DFT results

PBE0 run on rock-salt EuSe (Fm-3m) finished: μ_spin(Eu) = 6.92 μB [experiment: ordered moment = 6.96 μB (NaCl type, for Eu, extrapolated to 0 K)]
revTPSS run on pyrite-type RuS2 (Pa-3) finished: enthalpy of formation = -0.52 eV per atom [experiment: formation enthalpy = -47 kcal/mol, or -0.679 eV/atom (298 K)]
r²SCAN-L run on L21 AlNbNi2 finished: average volume per atom = 13.3 Å3/atom
rev-vdW-DF2 run on BaLiB9O15 (R-3c) finished: enthalpy of formation = -2.63 eV per atom